Simulation summary

According to DFT-r2SCAN, calcium metavanadate (CaV2O6) [C2/m, No. 12] has an average high-frequency dielectric constant of 3.742 and a static refractive index n(0) averaged over directions of 1.935. According to DFT-PBEsol, NH4At [P-43m] has an average high-frequency dielectric constant of 4.126, a static refractive index n(0) averaged over directions of 2.031 and a birefringence (ne − no) of 0.000. At the HLE16 level, ordered CsO4I0.5Br0.5 [I-4m2, No. 119] ((001) plane strained biaxially by +1%) shows an average high-frequency dielectric constant of 2.151, a static refractive index n(0) averaged over directions of 1.467 and a birefringence (ne − no) of -0.007. At the DFT-r2SCAN level, WLu3Y3O12 [R3, No. 146] shows an average high-frequency dielectric constant of 4.295, a static refractive index n(0) averaged over directions of 2.072 and a birefringence (ne − no) of -0.049. According to DFT-r2SCAN, ordered Cs0.5K1.5AgAs [Pm, No. 6] has an average high-frequency dielectric constant of 6.192 and a static refractive index n(0) averaged over directions of 2.489. At the AK13 level, CsHO [Cmc2_1, No. 36] ((001) plane strained biaxially by -1.5%) shows an average high-frequency dielectric constant of 2.537 and a static refractive index n(0) averaged over directions of 1.593. According to DFT-r2SCAN, ditin trioxide (Sn2O3) [P2_1/c, No. 14] has an average high-frequency dielectric constant of 5.762 and a static refractive index n(0) averaged over directions of 2.400. According to HLE16, LaWN3 [Cmcm] (remark: doubtful) has an average high-frequency dielectric constant of 9.277 and a static refractive index n(0) averaged over directions of 3.046.